Simulation summary

Ge2N2O [Cmc21], (010) surface plane, 11.6 Å thick film
functional: PBE+D3
remark: doubtful: it includes the strain energy of another functional's geometry
surface energy: 1.59 J/m²

ordered CsBr0.5Cl0.5 [R-3m], (11-20) surface plane, 7.5 Å thick film
functional: MACE-MPA-0 (machine-learned potential)
surface energy: 0.27 J/m²